Crystal  Space group  System  Functional  Remark  Result
α-cristobalite SiO2(101) with 4.9 single silanols per nm²  -  reaction Si-O-H* + GaMe3 → Si-O-GaMe2* + CH4 (next cycle's ligand exchange; following O-H* + SiCl4 → O-SiCl3* + HCl and then O-SiCl3* + H2O → O-SiCl2(OH)* + HCl and then O-SiCl2(OH)* + H2O → O-SiCl(OH)2* + HCl and then O-SiCl(OH)2* + H2O → O-Si(OH)3* + HCl; the grafted Si is bonded to one O of the surface), 1.63 nm² cell  r2SCAN+rVV10  -  H-C distance at the transition state (a bond that the reaction forms) 1.47 Å; Ga-O distance at the transition state (a bond that the reaction forms) 2.06 Å; O-H distance at the transition state (a bond that the reaction breaks) 1.17 Å; Ga-C distance at the transition state (a bond that the reaction breaks) 2.16 Å; lower bound on the transition state's imaginary frequency 1136 cm-1
amorphous In-Ga-Zn oxide (In:Ga:Zn = 2:1:2)  -  O atom (bonded to 3 In and 1 Zn; 3.08 Å from the defect) at an O vacancy holding one H (charge +1; as H on metal; the missing O was bonded to 2 In and 1 Ga; nearest metals In at 2.0 Å, Ga at 2.0 Å, In at 2.1 Å, Ga at 3.2 Å and Zn at 3.6 Å)  r2SCAN  not checked against measurements; a learned potential made the glass; includes a lasting rearrangement of the glass; without the cell's charged background, about 0.2 eV higher per unit of positive charge; with the core hole its sign may differ  initial-state O 1s binding-energy shift (relative to its element's mean in the defect-free film) 0.22 eV; initial-state O 1s binding-energy shift (relative to the same atom without the defect) 0.09 eV
amorphous Ga-Zn oxide (Ga:Zn = 1:5)  -  O atom (bonded to 1 Ga and 2 Zn at 1.83 to 2.02 Å), defect-free, quenched sample 6  r2SCAN with semicore states  such values missed their lab check; a learned potential made the glass; the sign means little, as η is near 1  quadrupole coupling C_Q of ¹⁷O -3.83 MHz
tetragonal CuAu  P4/mmm  cleavage on the (100) plane, L10 structure, cut between atomic planes 2.01 Å apart, with Cu and Au outermost on both sides  r2SCAN  -  rigid separation energy (at a rigid opening of 1.05 Å) 1.526 J/m²; rigid separation energy (at a rigid opening of 1.4 Å) 1.905 J/m²; rigid separation energy (at a rigid opening of 1.9 Å) 2.238 J/m²; rigid separation energy (at a rigid opening of 2.6 Å) 2.460 J/m²; rigid separation energy (at a rigid opening of 3.6 Å) 2.559 J/m²; rigid separation energy (rigidly separated, far apart) 2.584 J/m²
2H-WSe2:O (P63/mmc, [O] = 3.2×10²⁰ cm⁻³, 1% of Se sites)  -  bulk layered crystal, periodic array of neutral dopants, at the undoped r2SCAN+rVV10 lattice, no spin-orbit coupling  LAK on r2SCAN+rVV10 geometries  not checked against measurements  shift of the valence band edge on doping (aligned at the host's cores) 0.021 eV; spectral weight kept by the valence band edge 98 %; share of the valence band edge on O 0.7 %; shift of the conduction band edge on doping (aligned at the host's cores) 0.017 eV; spectral weight kept by the conduction band edge 97 %; share of the conduction band edge on O 0.2 %
AlN  -  As_N, net spin 1 μB at charge +1 and 0 μB at charge 0  HSE06  such values missed their lab check  relaxation energy (charge +1, from the geometry of charge 0) 0.72 eV; Huang Rhys factor (charge +1, from the geometry of charge 0) 15; effective phonon energy (charge +1, along the +1/0 configuration coordinate) 40 meV; relaxation energy (charge 0, from the geometry of charge +1) 0.85 eV; Huang Rhys factor (charge 0, from the geometry of charge +1) 15; effective phonon energy (charge 0, along the +1/0 configuration coordinate) 50 meV
MFM capacitor at 0 V (ferroelectric: Pca21 Hf0.5Zr0.5O2 (111), both electrodes: Pt (111))  -  6 cation planes thick, ordered alloy, fcc Pt strained to fit the film, abrupt single-domain model, polarization counted from cubic fluorite, with 1/2 O removed for each outermost cation at its top interface, polarized toward the top interface  RPBE on r2SCAN+rVV10 geometries  not checked against measurements; an electrode reconstructed; an electrode reconstructed in the reference capacitor  shift of the top interface's electron barrier from the stoichiometric interface's -0.21 eV
HfO2  Pca21  Sr on Hf's site, net spin 0 μB at charge 0 and 1 μB at charge -1  HISS  a lower electronic state was found; one charge is never the lowest (negative U); such barriers missed their lab check, and real ones can be far lower  classical capture barrier from the configuration-coordinate curves (hole capture at charge -1) 0.24 eV
rutile GeO2  P42/mnm  Zn on Ge's site, net spin 2 μB at charge 0 and 1 μB at charge -1, in a metastable form at charge 0  HISS  a lower electronic state was found; a real capture probably passes through an excited state; the carrier changes its orbital on the way; such barriers missed their lab check, and real ones can be far lower  Marcus capture barrier (electron capture at charge 0) 0.57 eV; Marcus capture barrier (hole capture at charge -1) 0.00 eV
an O vacancy with added NH near the interface of GeO2 on Ge(001)  -  0.4 Å into the amorphous GeO2 from interface 1  r2SCAN  one site in one model; not checked against measurements  passivation reaction energy (negative if exothermic) exchanging atoms with N2 molecules and H2 molecules (Fermi level at mid-gap of Ge) -1.32 eV; passivation reaction energy (negative if exothermic) from NH3, releasing H2 (Fermi level at mid-gap of Ge) -0.33 eV
dissociation of adsorbed HCOOH into adsorbed COOH and H on CH2CHCHCH2-precovered Mo(110) (1.8 CH2CHCHCH2 per nm²)  -  1.12 nm² cell  rev-vdW-DF2  this method missed its lab check on clean surfaces' barriers; the layer has a lower arrangement that the search missed; the barrier may be too high, as the path starts above the reactants' lowest state  activation barrier from the adsorbed reactant 0.33 eV; reverse activation barrier from the separately adsorbed products 1.00 eV; energy of the transition state less that on the clean surface, both relative to the gas -0.03 eV
near-interface Si dangling bond with two O and one Si back-bonds at SiO2 on Si(110)  -  1.4 Å into the amorphous SiO2 from interface 1, total charge 0, reaction: Si-F + H2O → Si-OH + HF  r2SCAN+rVV10  one path at one site in one model; not checked against measurements  energy of the initial state relative to the neutral passivated site alone and H2O in the gas -0.61 eV